rhombohedral GeSb₂Se₆Si in R3 | rev-vdW-DF2 | calculated band gap: 0.21 eV
tetragonal Au₂MgSc₂(100) slab in P4/mbm, 19.1 Å thick layer | HSE06 | calculated band gap: 0.00 eV
tetragonal MgNi₂P₂(100) slab in I4/mmm, 5.7 Å thick layer | HSE06 | calculated band gap: 0.00 eV
orthorhombic gadolinium monosilicide in Pnma | HSE06 | calculated band gap: 0.00 eV
tetragonal BaCa₂Mg(110) slab in P4/mmm, 8.3 Å thick layer | MS-PBEl | calculated band gap: 0.00 eV
RuCoNi2 in P-6m2, (11-20) surface, 6.4 Å film | HISS | calculated band gap: 0.00 eV
orthorhombic CaTe₃Y₂(010) slab in Immm, 12.2 Å thick layer | r²SCAN | calculated band gap: 0.00 eV
monoclinic Se₄SnTi in P2/c | r2SCAN+D3(BJ) | calculated band gap: 0.15 eV
hexagonal GaInY in P-62m | BEEF-vdW | calculated band gap: 0.00 eV
monoclinic Ca₄CoNiO₆ in C2/m | HSE06 (remark: doubtful) | calculated band gap: 2.63 eV
tetragonal Co₈Ga in I4/mmm | SOGGA | calculated band gap: 0.00 eV
MgAgCl3 in P-31m, (10-10) surface, 17.0 Å film | HSE06 | calculated band gap: 4.58 eV
orthorhombic AgAuBa₂Te₆Y₂ in Amm2 | HSE06 | calculated band gap: 1.34 eV
YScAl2O6 in Pmn21 | HSE06 | calculated band gap: 6.75 eV
orthorhombic Au₂LaNi(110) slab in Cmcm, 11.5 Å thick layer | HSE06 | calculated band gap: 0.00 eV
hexagonal Al₃Nb₂Zn in P6₃/mmc | r²SCAN | calculated band gap: 0.00 eV